formula, space group, functional, result
Fe3 Si1 Sn1, #160, PET-OMat-S (machine-learned potential), formation energy -0.05 eV/atom
Ba1 O6 Pb2 Sr1, #123, LDA, density of states within about 0.2 eV of the Fermi level 0.375 states/eV per atom
TiNbC, R3m, PBE, density of states within about 0.2 eV of the Fermi level 0.755 states/eV per atom; mean Fermi velocity 3.234 10⁵ m/s
LaCr2Cu4, I4/mcm, PBE, largest spin moment on one atom 3.370 μB